Simulation summary

ordered MgSe0.75S0.25 in Pm-3m, p-type carriers by HSE06 with spin–orbit coupling -> largest ratio of power factor to scattering time at 300 K with a thermopower of at least 100 μV/K in magnitude 12 ×10¹⁰ W/(m K² s)
CaAl2Si2O8 in P21, p-type carriers by r2SCAN with spin–orbit coupling (remark: The holes are so heavy that they may hop rather than move in bands, which the calculation assumes) -> max. power factor/τ (T = 300 K) 6.3 ×10¹⁰ W/(m K² s), max. power factor/τ (T = 600 K) 8.3 ×10¹⁰ W/(m K² s), max. power factor/τ (T = 900 K) 9.3 ×10¹⁰ W/(m K² s)
Ba2Te3 in P-1, conduction electrons by r2SCAN with spin–orbit coupling (remark: The undoped crystal's own electrons and holes change the coefficient by 10 μV/K or more up to 10¹⁸ per cm³ at 900 K, and the second set's often at heavier doping and lower temperature too. Those values hang on the gap, and on giving electrons and holes the same relaxation time. r2SCAN usually makes a gap too narrow. HSE06 gives these bands a gap of 1.41 eV) -> max. power factor/τ (T = 300 K) 17 ×10¹⁰ W/(m K² s), max. power factor/τ (T = 600 K) 48 ×10¹⁰ W/(m K² s), max. power factor/τ (T = 900 K) 83 ×10¹⁰ W/(m K² s)
LaAs2 in P21/c, p-type carriers by r2SCAN with spin–orbit coupling (remark: The undoped crystal's own electrons and holes change the coefficient by 10 μV/K or more up to 10¹⁸ per cm³ at 300 K, up to 10¹⁹ at 600 K and up to 10²⁰ at 900 K, and the second set's often at heavier doping and lower temperature too. Those values, of which some even have their sign reversed, hang on the gap, and on giving electrons and holes the same relaxation time. r2SCAN usually makes a gap too narrow. HSE06 gives these bands a gap of 0.37 eV) -> max. power factor/τ (T = 300 K) 7.0 ×10¹⁰ W/(m K² s), max. power factor/τ (T = 600 K) 20 ×10¹⁰ W/(m K² s), max. power factor/τ (T = 900 K) 33 ×10¹⁰ W/(m K² s)
InSe in I4/mmm, p-type carriers by HSE06 with spin–orbit coupling -> largest ratio of power factor to scattering time at 300 K with a thermopower of at least 100 μV/K in magnitude 8.4 ×10¹⁰ W/(m K² s), largest ratio of power factor to scattering time at 600 K with a thermopower of at least 100 μV/K in magnitude 30 ×10¹⁰ W/(m K² s)
LuSF in R-3m, holes by HSE06 with spin–orbit coupling -> largest ratio of power factor to scattering time at 300 K with a thermopower of at least 100 μV/K in magnitude 5.4 ×10¹⁰ W/(m K² s)
Ga2Te2S in Imm2, p-type carriers by r2SCAN with spin–orbit coupling -> max. power factor/τ (T = 300 K) 9.6 ×10¹⁰ W/(m K² s), max. power factor/τ (T = 600 K) 32 ×10¹⁰ W/(m K² s), max. power factor/τ (T = 900 K) 56 ×10¹⁰ W/(m K² s)
Sb2Te3 in P-3m1, p-type carriers by HSE06 with spin–orbit coupling -> largest ratio of power factor to scattering time at 300 K with a thermopower of at least 100 μV/K in magnitude 10 ×10¹⁰ W/(m K² s), largest ratio of power factor to scattering time at 600 K with a thermopower of at least 100 μV/K in magnitude 35 ×10¹⁰ W/(m K² s)
ordered BaTe0.5Se0.5 in Pmmn, p-type carriers by HSE06 with spin–orbit coupling -> max. power factor/τ (T = 300 K) 8.3 ×10¹⁰ W/(m K² s), max. power factor/τ (T = 600 K) 22 ×10¹⁰ W/(m K² s), max. power factor/τ (T = 900 K) 37 ×10¹⁰ W/(m K² s)
LaAgSeS in R-3m, conduction electrons by HSE06 with spin–orbit coupling -> largest ratio of power factor to scattering time at 300 K with a thermopower of at least 100 μV/K in magnitude 2.6 ×10¹⁰ W/(m K² s), largest ratio of power factor to scattering time at 600 K with a thermopower of at least 100 μV/K in magnitude 11 ×10¹⁰ W/(m K² s)
TiSnO3 in P21/m, electrons by r2SCAN with spin–orbit coupling -> max. power factor/τ (T = 300 K) 11 ×10¹⁰ W/(m K² s), max. power factor/τ (T = 600 K) 25 ×10¹⁰ W/(m K² s), max. power factor/τ (T = 900 K) 29 ×10¹⁰ W/(m K² s)
TeO2 in Pmc21, conduction electrons by r2SCAN with spin–orbit coupling -> max. power factor/τ (T = 300 K) 15 ×10¹⁰ W/(m K² s), max. power factor/τ (T = 600 K) 35 ×10¹⁰ W/(m K² s), max. power factor/τ (T = 900 K) 53 ×10¹⁰ W/(m K² s)